Simulation summary

* AgCu4 (space group I4/mmm), (110) surface plane, slab thickness = 7.5 Å: GAM (remark: doubtful: it includes the strain energy of another functional's geometry) specific surface energy 1.1 J m-2
* MoIr3 (space group P63/mmc), substitutional indium on the molybdenum site, 1 in every 6 substituted: TM (remark: doubtful: it includes the strain energy of another functional's geometry) substitution energy E_sub 1.0 eV
* Sr2CuAsO (space group P21/m): DFT (PBEsol) formation energy from the elements -1.5 eV/atom
* V6GeSb (space group Pm-3), substitutional silicon on the antimony site, 1 in every 4 substituted: DFT (LDA) (remark: doubtful: it includes the strain energy of another functional's geometry) substitution energy E_sub -1.1 eV
* Ca2Au2Al (space group C2/c): DFT (PBEsol) (remark: without LO-TO splitting) highest optical phonon frequency at Γ 295 cm^-1
* AuSn3Sb (space group P21/c): DFT (PBEsol) V/N 27 Å^3/atom
* CaC2N2S2 (space group P-1), substitutional indium on the calcium site, 1 in every 6 substituted: hybrid DFT (HSE06) calculated maximum bandgap in the neighbourhood of the Fermi energy 2.340 eV, calculated ε(lowest unoccupied) − ε(highest occupied) 0.718 eV, total spin magnetic moment of the cell 1 μ_B, maximum site-projected spin moment 0.341 μ_B
* AgBiF4 (space group P4/mmm), (101) surface, 13.0 Å film: LAK calculated bandgap 2.6 eV